DFT results

With DFT (r2SCAN), we obtain for the Fe4Co(001) surface (space group #15) (4.4 Å film) (remark: doubtful) a mean density of states in a window of roughly ±0.2 eV centred on EF of 2.119 states/eV per atom.

Calculations on the chalcopyrite LiInSe2(110) surface (4.2 Å film) with revTPSS yield an electron affinity (EA) of 3.49 eV.

With PBE+D3(BJ), we obtain for a free-standing 2D crystal of ordered W0.5Mo0.5Te2 (space group #6) (1 layer) an energy of cleavage of 0.57 J/m2.

With DFT-PBE, we obtain for the CoPdSi2(001) surface (space group #4) (9.3 Å film) an average nearest-neighbour interatomic distance of 2.349 Å, a separation of the film's two opposite outermost atomic planes of 8.170 Å and a closest atom–atom distance of 2.281 Å.

Calculations on a neutral C vacancy (next to 1 Hf, 2 Mo and 3 Ti) in Ti2HfMoC4 (space group #10) (32-atom cell, from the pure elements) with DFT (r2SCAN) (remark: doubtful: it includes the strain energy of another functional's geometry) yield an E_f of -0.07 eV.

Calculations on a Ga dopant on a Pt site in Ir7Pt (space group #2) (1 in 4) with DFT (r2SCAN) yield a mean density of states in a window of roughly ±0.4 eV centred on EF of 0.926 states/eV per atom.

Calculations on a neutral Cd interstitial in Ti2CdPb (space group I4/mmm) (32-atom cell) with DFT-PBE yield a mean density of states in a window of roughly ±0.4 eV centred on EF of 0.955 states/eV per atom.

Calculations on wurtzite BeSe with HSE03 yield a theoretical energy gap of 4.00 eV. Experimentally, BeSe (F-43m) has a band gap of 4.2 eV.

With DFT (r2SCAN), we obtain for a free-standing 2D crystal of ZrTe2 (space group #164) (3 layers) a work function Φ of 4.98 eV.

With revPBE, we obtain for Y2AlInN4 (space group #25) an E_form of -1.01 eV atom⁻¹.

With optB88-vdW, we obtain for a neutral Te vacancy (site 2 of 4) in WMo3Se4Te4 (space group #6) (24-atom cell, from the pure elements) (remark: doubtful: it includes the strain energy of another functional's geometry) an E_f of 2.40 eV.

With DFT-PBEsol, we obtain for ordered TaW0.5Mo0.5 (space group #12) a mean density of states in a window of roughly ±0.4 eV centred on EF of 0.697 states/eV per atom.

Calculations on a (100) thin film of TiGeSb (about 7 Å thick, with Bi for the outermost Sb) with DFT-PBEsol yield a work function Φ of 4.15 eV.

Calculations on a neutral O interstitial in Ag3AsO4 (space group P-43n) (32-atom cell, from the pure elements) with DFT (r2SCAN) yield an E_f of 1.64 eV.

With DFT (r2SCAN), we obtain for PdNiGe2 (space group Pmn21) a mean density of states in a window of roughly ±0.2 eV centred on EF of 0.290 states/eV per atom.

With PBE+D3(BJ), we obtain for the (110) surface of cubic BAs (space group F-43m) (16.9 Å film) an electron affinity (EA) of 4.77 eV.